Simulation summary

Q: What does GGA-PBEsol give for SnSb2Te4 (No. 119)?
A: The formation enthalpy is -0.07 eV atom⁻¹.
As measured, SnSb2Te4 (R-3m) has a formation enthalpy of -140.4 kJ/mol (298 K, EMF).